Simulation summary

When CdP2 in I4122, no. 98 is calculated with GGA-PBEsol, the shear modulus (Hill average) is 27.68 GPa, the Young's modulus (Hill average) is 70.97 GPa, the elastic constant C11 is 64.01 GPa, the elastic constant C12 is 46.11 GPa and the elastic constant C13 is 41.09 GPa.
When Zn6SeSTe4 in I222, no. 23 is calculated with GGA-PBEsol, the shear modulus (Hill average) is 30.69 GPa, the Young's modulus (Hill average) is 79.02 GPa, the Poisson's ratio (Hill average) is 0.287, the longitudinal speed of sound in a polycrystal is 4.098 km/s and the transverse speed of sound in a polycrystal is 2.239 km/s.
When TiHf2S4Se2 in P-3m1, no. 164 is calculated with r²SCAN+rVV10, the shear modulus (Hill average) is 26.46 GPa, the Young's modulus (Hill average) is 64.39 GPa, the elastic constant C11 is 140.1 GPa, the elastic constant C12 is 28.57 GPa and the elastic constant C13 is 9.07 GPa.
We ran GGA-PBEsol on ZnTiO3 in Cmc21, no. 36 (remark: doubtful: two programs disagree under PBEsol) and found that its shear modulus (Hill average) is 63.66 GPa, its Young's modulus (Hill average) is 168.7 GPa, its Poisson's ratio (Hill average) is 0.325, its longitudinal speed of sound in a polycrystal is 6.925 km/s, its transverse speed of sound in a polycrystal is 3.528 km/s and its elastic Debye temperature is 538.0 K.
We ran PET-MAD-S 1.6 (machine-learned potential) on Hf2N2Te in Immm, no. 71 and found that its shear modulus (Hill average) is 57.90 GPa, its Young's modulus (Hill average) is 148.5 GPa, its Poisson's ratio (Hill average) is 0.282, its longitudinal speed of sound in a polycrystal is 4.643 km/s, its transverse speed of sound in a polycrystal is 2.558 km/s and its elastic Debye temperature is 316.8 K.
We ran GGA-PBEsol on Cs2Sb2SeTe3 in P1 and found that its shear modulus (Hill average) is 4.19 GPa, its Young's modulus (Hill average) is 10.76 GPa, its Poisson's ratio (Hill average) is 0.285, its longitudinal speed of sound in a polycrystal is 1.733 km/s and its transverse speed of sound in a polycrystal is 0.951 km/s.
We ran PET-OMAD-S (machine-learned potential) on Cd3MgS2Te2 in R3m and found that its shear modulus (Hill average) is 13.85 GPa, its Young's modulus (Hill average) is 37.80 GPa, its elastic constant C11 is 69.43 GPa, its elastic constant C12 is 35.98 GPa, its elastic constant C13 is 31.93 GPa and its elastic constant C33 is 79.48 GPa.
We ran GFN1-xTB (tight binding) on Pb6HgSTe6 in R3m, no. 160 and found that its shear modulus (Hill average) is 43.35 GPa, its Young's modulus (Hill average) is 112.8 GPa, its elastic constant C11 is 153.0 GPa, its elastic constant C12 is 46.28 GPa, its elastic constant C13 is 83.24 GPa and its elastic constant C33 is 115.7 GPa.
We ran PET-OMat-S (machine-learned potential) on MnCr2Te4 in P-1 and found that its shear modulus (Hill average) is 25.91 GPa, its Young's modulus (Hill average) is 64.71 GPa, its highest zone-centre vibration of the computed cell is 216.9 cm⁻¹, its Poisson's ratio (Hill average) is 0.249, its longitudinal speed of sound in a polycrystal is 3.490 km/s and its transverse speed of sound in a polycrystal is 2.018 km/s.
We ran MACE-MPA-0 (machine-learned potential) on Mg3ZnSTe3 in R3m, no. 160 and found that its shear modulus (Hill average) is 16.30 GPa, its Young's modulus (Hill average) is 43.57 GPa, its elastic constant C11 is 70.65 GPa, its elastic constant C12 is 33.55 GPa, its elastic constant C13 is 28.33 GPa and its elastic constant C33 is 77.06 GPa.
We ran PET-MAD-S 1.6 (machine-learned potential) on HfV5W2 in I4/mmm, no. 139 and found that its shear modulus (Hill average) is 45.70 GPa, its Young's modulus (Hill average) is 126.0 GPa, its elastic constant C11 is 247.6 GPa, its elastic constant C12 is 132.2 GPa, its elastic constant C13 is 136.1 GPa and its elastic constant C33 is 250.3 GPa.
When InGa6As5Sb2 in Imm2, no. 44 is calculated with PET-OMat-S (machine-learned potential), the shear modulus (Hill average) is 30.85 GPa, the Young's modulus (Hill average) is 77.32 GPa, the Poisson's ratio (Hill average) is 0.253, the Vickers hardness (empirical estimate) is 4.659 GPa, the longitudinal speed of sound in a polycrystal is 4.242 km/s and the transverse speed of sound in a polycrystal is 2.439 km/s.